Simulation summary

formula & case & functional & remark & adsorption energy of the intact molecule, negative when bound [eV] \\
\hline
clean Ru(0001) surface & bis(ethylcyclopentadienyl)ruthenium adsorbed on a full inhibitor layer of phenol (bound by phenol → C6H5O* + ½ H2; 2.5 per nm²), less one molecule per cell,, 1.57 nm² cell & r2SCAN+rVV10 & not checked against measurements & -1.11 \\